Calculated properties

With r²SCAN+rVV10, we obtain for CuPd$_{2}$F$_{6}$ (space group P2$_{1}$/c) a maximum on-site magnetic moment of 1.35 μB, a magnetization of 0.00 T and an energy advantage of parallel spin alignment over the best alternative arrangement of -75 meV per magnetic atom. With r²SCAN+rVV10, we obtain for CrZr$_{2}$AsSe$_{4}$ (space group P3m1) a maximum on-site magnetic moment of 2.87 μB, a magnetization of 0.01 T, an absolute value of the spin polarization at E$_{F}$ of 2 % and an energy advantage of parallel spin alignment over the best alternative arrangement of -45 meV per magnetic atom.